formula  symmetry  system  theory  remark  result
α-Al2O3  -  Ga_{Al}–V_{Al} complex, charge -3, atom: O with 3 Al at 1.76 to 1.85 Å, 2.1 Å from the defect  r2SCAN ΔSCF  such values missed their lab check  O 1s core-electron binding energy shift (ΔCEBE) relative to the pristine lattice -2.01 eV; O 1s initial-state CLS vs. defect-free bulk -2.21 eV; final-state contribution to the O 1s core-level shift relative to the perfect crystal 0.20 eV
polar o-Hf0.5Zr0.5O2 with 6.25% of the cations replaced by Ga and 1.56% of the O sites left vacant as compensation  -  at zero stress, one Hf15Zr15Ga2O63 SQS realization, spatially uniform switching, roles of polar and spacer layers exchanged  DFT (PBEsol)  not checked against measurements  ferroelectric switching barrier 42.4 meV per formula unit; energy of the switched state relative to the initial state, with the dopant sites unchanged 21.1 meV per formula unit; ½ΔP on switching, c-axis component 46.0 μC/cm²
clean (001) surface of silicon with 2×1 periodicity  -  reaction SiHCl3(g) → SiCl3* + H* (dissociative adsorption) at the two atoms of one dimer (bare Si and bare Si), lateral cell area of 2.36 nm²  transition-state theory on rev-vdW-DF2//r2SCAN+rVV10  r2SCAN+rVV10 missed its lab check on barriers  log10[k(800 °C)/s⁻¹], starting from the adsorbed state 10.5; log10[k(1000 °C)/s⁻¹], starting from the adsorbed state 10.7
bixbyite In2O3  Ia-3  V_{In}–H_{i} complex, charge -1, spin 1/2, on the In site with 6 O at a mean 2.19 Å, about C1 symmetry, nucleus: In with 6 O at 2.09 to 2.21 Å, 2.18 Å from the atom with the most spin  PBEsol on HSE06 geometries  this charge is never the stable one  CQ(¹¹⁵In) -145 MHz; Voronoi spin population of the atom -0.007 electrons